DFT results

- Si2GeC (Cm): AM05 ΔE_mix vs. P63mc SiC and P63mc SiGe 247.0 meV atom⁻¹